Simulation summary

## FeCo3 (Fm-3m), (110) surface
r2SCAN meta-GGA results
γ_surf: 2.45 J/m^2

## calcium zinc germanide CaZn2Ge2 (I4/mmm, No. 139), (1 0 3) face
r²SCAN+rVV10 results
γ_surf: 0.64 J/m^2

## Nb3B3C (Cmcm), (111) surface
r²SCAN+rVV10 results
γ_surf: 2.70 J/m^2

## NaNiB3O7 (Cmme), (221) surface, no spin
r²SCAN+U results
γ_surf: 1.14 J/m^2

## PdSnSe2 (Pmn21), (121) surface
r²SCAN+rVV10 results
γ_surf: 0.71 J/m^2

## titanium indium carbide Ti2InC (P63/mmc, No. 194), (0001) face
r2SCAN meta-GGA results
γ_surf: 1.89 J/m^2

## HgO4S(0 1 0) surface (Pmn21, No. 31)
r2SCAN meta-GGA results
γ_surf: 0.30 J/m^2

## yttrium selenide Y2Se3 (Fddd, No. 70), (0 1 0) face
r²SCAN+rVV10 results
γ_surf: 0.61 J/m^2

## bismuth scandium selenide BiSc6Se5 (C2/m, No. 12), (1 3 1) face
r2SCAN meta-GGA results
γ_surf: 0.48 J/m^2

## As2Sc3Te(0 0 1) surface (I4/mmm, No. 139)
r2SCAN meta-GGA results
γ_surf: 0.48 J/m^2

## Ca6AlCr3Si6O24 (C2/c), (100) surface
r²SCAN+U results
remark: may be polar
γ_surf: 1.68 J/m^2

## potassium barium copper telluride KBaCu2Te4 (I4mm, No. 107), (1 0 3) face
DFT (PBEsol) results
γ_surf: 0.39 J/m^2